DFT results

Crystal; Case; Theory; Remark; Result
amorphous indium gallium zinc oxide with an atomic ratio of In:Ga:Zn = 4:1:1; "O atom (bonded to 4 In; 3.58 Å from the defect) at an O vacancy with one H 3.6 Å away (charge -1; as H on metal; the missing O was bonded to 2 In, 1 Ga and 1 Zn; the metals nearest to the vacant site are Zn at 1.8 Å, In at 1.8 Å, Zn at 2.5 Å, In at 2.7 Å and In at 3.5 Å)"; r2SCAN; "not checked against measurements; a learned potential made the glass; it may ionize in a larger cell; metals trap two of the electrons, and in HSE06 such forms are almost never as stable as charge +1; without the cell's charged background, about 0.2 eV higher per unit of positive charge; with the core hole its sign may differ"; "initial-state oxygen 1s core-electron binding energy minus its mean value in the film without defects -0.20 eV; initial-state oxygen 1s core-electron binding energy minus that of the same atom without the defect 0.11 eV"
Ga on Zr's site in amorphous Ru50Zr50; mean over sites; r2SCAN; "not checked against measurements; a learned potential made the glass; only 1 site gave a value"; substitutional defect formation energy (bulk Ga and bulk Zr reservoirs) 0.63 eV